Simulation summary

r2SCAN gives ordered Sn₀.₂₅Si₀.₇₅C (No. 38) an orientationally averaged effective hole mass (harmonic average) of 0.450 m_e. PBEsol predicts that GaLaO₄Sr (No. 107) ((110)-plane biaxial strain: +1%) (remark: doubtful) has an orientationally averaged effective hole mass (harmonic average) of 2.359 m_e. PBEsol gives Cd₃MgO₈Zn₄ (No. 156) an orientationally averaged effective hole mass (harmonic average) of 0.268 m_e. PBE predicts that Al₃AsGaSb₃ (No. 8) has an orientationally averaged effective hole mass (harmonic average) of 0.104 m_e. PBE gives α-PbO2-type F₂Mg (remark: doubtful) an orientationally averaged effective hole mass (harmonic average) of 2.343 m_e. PBE predicts that In₃O₆Sc (No. 146) (remark: doubtful) has an orientationally averaged effective hole mass (harmonic average) of 1.984 m_e. PBEsol predicts that As₂CdTi (No. 160) (remark: doubtful) has an orientationally averaged effective hole mass (harmonic average) of 0.753 m_e. PBE gives AlGa₂O₆Y (No. 146) an orientationally averaged effective hole mass (harmonic average) of 2.450 m_e. r2SCAN+D3(BJ) predicts that ordered InSe₀.₅S₀.₅ (No. 187) ((0001)-plane biaxial strain: +1%) has an orientationally averaged effective hole mass (harmonic average) of 0.251 m_e, an E(ε) − E(0) of 1.528 meV per atom and a mean in-plane stress (negative in compression) of 0.885 GPa. r2SCAN+D3(BJ)-ATM+SOC gives InGaAl2N4 (P-6m2) (at 6 GPa) an orientationally averaged effective hole mass (harmonic average) of 0.595 m_e. rSCAN gives HfO2 (Pca21) an orientationally averaged effective hole mass (harmonic average) of 1.964 m_e. RPBE predicts that B₃InN₄ (No. 215) (remark: doubtful) has an orientationally averaged effective hole mass (harmonic average) of 0.986 m_e.